First-principles data

At the band alignment in G0W0 (on r2SCAN's bands) level, a SnBr₂F₂(001) slab in I4/mmm shows an ionisation energy by G0W0 of 9.12 eV and an electron affinity by G0W0 at the most stable face of 5.06 eV.